First-principles data

Formula, Space group, Case, Method, Bulk modulus K [GPa]
scheelite-type thulium vanadate, -, -, DFT (PBE), 149
NbVO2, R-3m, no spin, r2SCAN meta-GGA, 266
NiLu2Si3, "C2221, No. 20", -, r2SCAN meta-GGA, 119
GaCo3Ce2, "R-3m, No. 166", -, DFT (PBE), 121
V5NbGe2C, "Amm2, No. 38", -, r2SCAN meta-GGA, 192
Zn2B2O5, "P-1, No. 2", -, r2SCAN meta-GGA, 136
BaNa2GeTe4, "I-42m, No. 121", -, r2SCAN+rVV10, 26
GaNbSi, "P3212, No. 153", -, r2SCAN meta-GGA, 155
mercury indium sulfide thiospinel, -, -, r2SCAN+rVV10, 76
ZnMoN2, P63/mmc, -, r2SCAN meta-GGA, 276
RhLaSi, "P213, No. 198", -, r2SCAN+rVV10, 109
CdAgTlSe2, "P2/m, No. 10", -, r2SCAN+rVV10, 41